r²SCAN gives a Ta(i) center in 4H-silicon carbide (remark: this charge state isn't settled) a nearest-neighbour distance dNN of Ta (neighbour: C), charge +3 of 1.93 Å and a nearest-neighbour distance dNN of Ta (neighbour: C), charge +1 of 2.12 Å.